Calculated properties

According to MN12-SX, the point defect As_Se (site 1 of 2) in rhombohedral FrCrSe2 [R3m] (substituted fraction x = 1/14) (remark: doubtful) has a calculated largest energy gap near the Fermi level of 0.694 eV, a calculated energy of the lowest unoccupied state relative to the highest occupied state of 0.694 eV, a total spin moment per cell of 20 Bohr magnetons and a maximum local spin moment of 3.457 Bohr magnetons.

At the r²SCAN level, tetragonal BaIn2Ga2(100) surface [I4/mmm] (7.1 Å thick film) shows a mean nearest-neighbor separation of 2.909 angstrom, a distance between the top and bottom atomic planes of the slab of 5.268 angstrom and a smallest interatomic separation of 2.598 angstrom.

At the HSE level, orthorhombic NaLiTe(010) surface [Pnma] (9.1 Å thick film) shows a calculated band-gap energy of 2.84 eV.

According to r²SCAN, In substituting for Pd in LaPd2Al3 [P6/mmm] (1 in 12) has an electronic density of states near the Fermi level (within about 0.4 eV) of 0.410 states/eV per atom.

At the HSE level, trigonal Zr2O [P-3m1] shows a calculated band-gap energy of 0.00 eV.

At the MS-PBEl level, the (0001) surface of SnTe2 [P-3m1] (11.4 Å film) (remark: doubtful: it includes the strain energy of another functional's geometry) shows an E_surf of 0.05 J/m^2.

According to r2SCAN+rVV10, the point defect Fe_Cu (site 1 of 2) in tetragonal RhCu3 [I4/mmm] (substituted fraction x = 1/24) has a substitutional energy of -0.14 eV.

At the GGA-PBEsol level, the point defect Au_In (11-fold site) in trigonal Pt2In3 [P-3m1] (substituted fraction x = 1/18) (remark: doubtful) shows a substitutional energy of 0.62 eV.

According to r²SCAN, tetragonal WO3(101) surface [P4/ncc] (6.6 Å thick film) has an electron affinity (EA) of 6.17 eV. As measured, WO3 (P21/c) has an electron affinity of 6.4 eV.

According to HSE, the point defect Lu_Ca in a sheet of CaFAt (substituted fraction x = 1/8) (remark: doubtful) has an ionization energy of 2.65 eV.

According to HSE, the point defect Sn_Ga (next to 12 Ga) in cubic HfGa7 [Fm-3m] (substituted fraction x = 1/28) (remark: doubtful: it includes the strain energy of another functional's geometry) has a substitutional energy of 0.63 eV.

According to LDA, tetragonal Sc2Mn2CSi2(100) surface [I4/mmm] (9.4 Å thick film) has an electronic density of states near the Fermi level (within about 0.2 eV) of 0.812 states/eV per atom, a spin polarization near the Fermi level of -6.43 % and a maximum local spin moment of 2.805 Bohr magnetons.